{"formula": "ZrNiSb", "sg": "Pnma", "xc": "r²SCAN", "electrons per atom (filled shells, Zr 4d)": 3.3, "band centre from the Fermi level (filled shells, Zr 4d) [eV]": -2.36, "electrons per atom (filled shells, Ni 3d)": 9.0, "band centre from the Fermi level (filled shells, Ni 3d) [eV]": -2.12, "electrons per atom (filled shells, Sb 5s)": 1.5, "band centre from the Fermi level (filled shells, Sb 5s) [eV]": -10.82}
{"formula": "BiPd₉Zr₂", "sg": "No. 123", "xc": "r²SCAN", "elastic constant (C11) [GPa]": 240, "elastic constant (C12) [GPa]": 136, "elastic constant (C13) [GPa]": 126, "elastic constant (C33) [GPa]": 228, "elastic constant (C44) [GPa]": 64.6, "elastic constant (C66) [GPa]": 88.0}
{"formula": "CoTl₂F₄", "sg": "No. 12", "xc": "r2SCAN+U", "calculated least direct gap [eV]": 3.25, "calculated band gap with spin-orbit coupling [eV]": 3.03}
{"formula": "GaRhNi₂", "sg": "No. 123", "xc": "r²SCAN", "width of hyperbolic range [eV]": 0.00, "mean interband ε2 from 800 to 2500 nm": 38}
{"formula": "CrFe₂Br₈", "sg": "No. 8", "xc": "r2SCAN+U+rVV10", "electron density of states mass [m_e]": 17, "effective density of conduction states at 300 K [per cm³]": 1.8e+21, "distance to the next conduction band of its spin [eV]": 0.00, "hole mass [m_e]": 19, "hole density of states mass [m_e]": 10, "effective density of valence states at 300 K [per cm³]": 8.4e+20}
{"formula": "Ga₉Rh₂Sc₃", "sg": "No. 71", "xc": "r²SCAN", "interband ε2 (0.5 eV)": 26, "interband ε2 (0.75 eV)": 25, "interband ε2 (1 eV)": 34, "interband ε2 (1.25 eV)": 28, "interband ε2 (1.5 eV)": 36, "interband ε2 (2 eV)": 28}
{"formula": "AuLa₄O₇", "sg": "No. 12", "xc": "r²SCAN", "elastic constant (C11) [GPa]": 249, "elastic constant (C12) [GPa]": 124, "elastic constant (C13) [GPa]": 79.8, "elastic constant (C22) [GPa]": 239, "elastic constant (C23) [GPa]": 57.8, "elastic constant (C33) [GPa]": 135}
{"formula": "C₆N₃S₂F₈", "sg": "No. 2", "xc": "r2SCAN+rVV10", "electrons per atom (filled shells, C 2p)": 1.7, "band centre from the valence band top (filled shells, C 2p) [eV]": -8.23, "electrons per atom (filled shells, N 2p)": 3.3, "band centre from the valence band top (filled shells, N 2p) [eV]": -4.99, "electrons per atom (filled shells, S 3p)": 3.5, "band centre from the valence band top (filled shells, S 3p) [eV]": -4.74}
{"formula": "C₁₅H₁₀F₆S₂", "sg": "No. 2", "xc": "r2SCAN+rVV10 shifted to the HSE06 gap", "refractive index at long wavelengths": 1.75, "electronic permittivity": 3.05, "refractive index at 589 nm": 1.80, "birefringence at long wavelengths": 0.195, "birefringence at 589 nm": 0.223, "Abbe number": 19}
{"formula": "Ga₅Rh₄Y₂", "sg": "No. 69", "xc": "r²SCAN", "volume [Å³/atom]": 17.8}
{"formula": "Pu₂RbF₇", "sg": "No. 65", "xc": "r²SCAN", "electron mass (along b) [m_e]": 9.8, "electron mass (along c) [m_e]": 18, "electron mass (along a) [m_e]": 24}
{"formula": "SmOI", "sg": "P4/nmm", "xc": "HSE", "remark": "4f levels left out", "calculated least direct gap [eV]": 4.71, "calculated band gap with spin-orbit coupling [eV]": 4.24, "calculated least direct gap with spin-orbit coupling [eV]": 4.37}